Computed values

orthorhombic Mn2SeS [Pmc21, #26]
functional: DFT-HSE06
net magnetic moment: 0.00 μB/atom

trigonal GaNi3ScPu [P-3m1, #164]
functional: DFT-PBE
net magnetic moment: 0.00 μB/atom

monoclinic Li3InCl6 [C2/m]
functional: r2SCAN+rVV10
net magnetic moment: 0.00 μB/atom

triclinic ReGaBeO6 [P1, #1]
functional: r2SCAN+rVV10
net magnetic moment: 0.00 μB/atom

NaNiGe [I-42m]
functional: DFT-r2SCAN
net magnetic moment: 0.00 μB/atom

orthorhombic OsU [Pmma, #51]
functional: DFT-r2SCAN
net magnetic moment: 0.00 μB/atom

tetragonal LaLiC4 [P4/mmm, #123]
functional: DFT-r2SCAN
net magnetic moment: 0.00 μB/atom

tetragonal lithium tetrafluoroborate [I41/a, #88]
functional: r2SCAN0
net magnetic moment: 0.00 μB/atom

rhombohedral AcSrAsTe [R3m, #160]
functional: DFT-r2SCAN
net magnetic moment: 0.00 μB/atom

Sc2MgPt2 [P4/mbm]
functional: DFT-r2SCAN
net magnetic moment: 0.00 μB/atom

trigonal Bi5MgDy4 [P3m1, #156]
functional: DFT-r2SCAN
remark: 4f moments left out
net magnetic moment: 0.00 μB/atom

Pt2B [Fm-3m]
functional: DFT-r2SCAN
net magnetic moment: 0.00 μB/atom

monoclinic MnKCsSe4 [Cc, #9]
functional: DFT-r2SCAN
net magnetic moment: 0.00 μB/atom

tetragonal indium dibromide [I-4, #82]
functional: DFT-r2SCAN
net magnetic moment: 0.00 μB/atom

calcite lutetium borate [R-3c, #167]
functional: PBE0
net magnetic moment: 0.00 μB/atom

orthorhombic Sc2GdCeO6 [Pmc21, #26]
functional: r2SCAN+U
remark: the magnetic order is undecided
net magnetic moment: 0.00 μB/atom

rhombohedral TiZr4Ga2N3 [R3m, #160]
functional: DFT-PBE
net magnetic moment: 0.00 μB/atom

cubic IrSrP [P213, #198]
functional: DFT-PBE
net magnetic moment: 0.00 μB/atom

BaLaLuBe2O6 [Cm]
functional: DFT-r2SCAN
net magnetic moment: 0.00 μB/atom

Li2MgTiO4 [P4122]
functional: DFT-r2SCAN
net magnetic moment: 0.00 μB/atom

rhombohedral Cu3KAs2 [R-3m, #166]
functional: HSE06+D3
net magnetic moment: 0.00 μB/atom

SiOBr2 [I-4]
functional: DFT-r2SCAN
net magnetic moment: 0.00 μB/atom

monoclinic ScLuLa2O6 [P21/c, #14]
functional: DFT-PBE
net magnetic moment: 0.00 μB/atom

Na2CoSe2 [Ibam]
functional: DFT-r2SCAN
net magnetic moment: 0.00 μB/atom